{"formula": "HfTi2Rh3Ni2B", "sg": "Amm2", "xc": "MACE-MPA-0 (machine-learned potential)", "transverse wave speed cT in a polycrystalline solid [km s⁻¹]": 2.680, "Debye temperature (elastic) [K]": 376.4}
{"formula": "germanium dioxide", "sg": "I4/m", "measured": "GeO2 (hexagonal, P3121): formation enthalpy = -551 kJ/mol (298 K)", "xc": "SOGGA", "formation energy [eV atom⁻¹]": -1.74}
{"formula": "titanium gallium sulfide Ti2GaS", "sg": "R3m", "xc": "SevenNet-l3i5 (machine-learned potential)", "remark": "without LO-TO splitting", "highest Γ-point phonon frequency [cm⁻¹]": 372}
{"formula": "rubidium yttrium thallium sulfide RbY2TlS4", "sg": "P-6m2", "xc": "hybrid DFT (HSE06)", "calculated lowest direct bandgap [eV]": 3.731, "reciprocal of the direction-averaged inverse hole effective mass [m_0]": 0.969}
{"formula": "Li4Pd4Ge", "sg": "I4/mmm", "xc": "hybrid DFT (HSE06)", "calculated bandgap energy [eV]": 0.00}
{"formula": "Ta2Nb2Co4SiGe3", "sg": "I-42m", "xc": "hybrid DFT (HSE06)", "formation energy [eV atom⁻¹]": -0.46}
{"formula": "ordered MgS0.5Se0.5", "sg": "R-3m", "case": "(0001) biaxial strain, ε = -3%", "xc": "DFT (r2SCAN)", "εzz (z normal to the (0001) plane) [%]": 1.550}
{"formula": "cobalt aluminum silicide Co2AlSi", "sg": "Fm-3m", "case": "(110) biaxial strain, ε = -0.8%", "xc": "DFT (LDA)", "calculated bandgap energy [eV]": 0.00}
{"formula": "RuAl", "sg": "P213", "case": "on the lattice of PtAl", "xc": "r2SCAN+SOC", "DOS within ~0.2 eV of EF [states/eV per atom]": 0.778}
{"formula": "ordered Sn0.5Si0.5S2", "sg": "I-4", "xc": "DFT (r2SCAN)", "remark": "without LO-TO splitting", "highest Γ-point phonon frequency [cm⁻¹]": 528}
{"formula": "scandium indium yttrium nitride Sc2In2YN5", "sg": "R3m", "xc": "PET-OMat-S (machine-learned potential)", "remark": "without LO-TO splitting", "highest Γ-point phonon frequency [cm⁻¹]": 605}
{"formula": "CsTl2NbTe4", "sg": "I-42m", "xc": "mBEEF", "reciprocal of the direction-averaged inverse hole effective mass [m_0]": 0.609}